- interface between Ir(001) and Ti-ended PbTiO3(100): r2SCAN+rVV10 with HSE06 band edges n-type Schottky barrier height 0.997 eV
- K2HgO2(001) (I4/mmm) with a TiN(100) (Fm-3m) overlayer: r2SCAN+rVV10 minimum distance across the interface d_min 1.91 angstrom, dipole potential step across the interface 2.02 eV
- Li2Se(111) (Fm-3m) with a Nb(110) (Im-3m) overlayer: r2SCAN+rVV10 minimum distance across the interface d_min 2.75 angstrom, dipole potential step across the interface 2.54 eV
- Fm-3m Al(111) on Pnma NiSi(111): r2SCAN+rVV10 minimum distance across the interface d_min 2.26 angstrom
- Fm-3m NaBr(110) on R-3 CaSnO3(01-12): r2SCAN+rVV10 work of separation (WoS) 0.561 J/m², minimum distance across the interface d_min 2.26 angstrom, dipole potential step across the interface 0.385 eV
- orthorhombic V8Nb3TiB8C4 (Cmmm, no. 65): DFT-r2SCAN energy above the lowest-energy combination of other phases 43 meV atom⁻¹, density of states at the Fermi energy 0.50 per eV per atom
- orthorhombic V3B (Cmcm, no. 63): DFT-r2SCAN G-modulus 88 GPa, elastic modulus 234 GPa
- 2D heterostructure ZrS3/Bi2Te3: r2SCAN+rVV10 with HSE06 band edges CBO (ZrS3 relative to Bi2Te3) 0.418 eV
- CdTe(111)B (F-43m)/SnSe(100) (Pnma): r2SCAN+rVV10 with HSE06 band edges VBO (CdTe relative to SnSe) -1.24 eV, CBO (CdTe relative to SnSe) -0.927 eV
- In0.125Ga0.875As0.25Sb0.75/Al0.6875Ga0.3125As0.125Sb0.875 heterojunction, (001) orientation, at the in-plane lattice constant of InAs: HSE06 + spin-orbit coupling CBO (Al0.6875Ga0.3125As0.125Sb0.875 relative to In0.125Ga0.875As0.25Sb0.75) 0.782 eV, VBO (In0.125Ga0.875As0.25Sb0.75 relative to Al0.6875Ga0.3125As0.125Sb0.875) 0.283 eV, calculated bandgap of In0.125Ga0.875As0.25Sb0.75 0.344 eV, calculated bandgap of Al0.6875Ga0.3125As0.125Sb0.875 1.41 eV
- hexagonal SnNb6C2P3 (P-6m2, no. 187): DFT-r2SCAN atomic volume 15.2 Å³ per atom
- CdF2(110) (Fm-3m) with a Sr3V2O8(01-12) (R-3m) overlayer: r2SCAN+rVV10 work of separation (WoS) 1.32 J/m², minimum distance across the interface d_min 2.17 angstrom, dipole potential step across the interface -0.203 eV